Simulation summary

AlCl3 on a β-Si3N4(0001) substrate with NH2 and NH areal densities of 6.0 and 6.0 nm⁻², respectively (coverage 0.67 per nm², intact) was studied in r2SCAN+rVV10, where its slab deformation energy equals 0.63 eV, its adsorbate strain energy (distortion/interaction analysis) equals 0.62 eV, its ΔE_int of the deformed adsorbate and slab equals -3.65 eV, its change in nonlocal dispersion energy on adsorption equals -0.32 eV, its ΔE_ZPE on adsorption equals 0.03 eV and its largest harmonic wavenumber of the adsorbed species equals 535 1/cm.
atomic H adsorbed on bare tetragonal W2N(001), of the β-Mo2N type (coverage 0.68 per nm²) was studied in r2SCAN+rVV10 (remark: the surface is metastable, as it has a lower form), where its slab deformation energy equals 0.24 eV, its ΔE_int of the deformed adsorbate and slab equals -3.31 eV, its change in nonlocal dispersion energy on adsorption equals -0.02 eV, its ΔE_ZPE on adsorption equals 0.19 eV and its largest harmonic wavenumber of the adsorbed species equals 1862 1/cm.